Within HSE06, the (010) surface of Al$_{3}$B$_{2}$P$_{4}$As (space group Cm, no. 8) (7.1 Å film) is found to have a mean distance to the nearest neighbour of 2.085 Å, a distance between the film's outermost nuclei of 6.211 Å and a shortest distance between two atoms of 1.931 Å.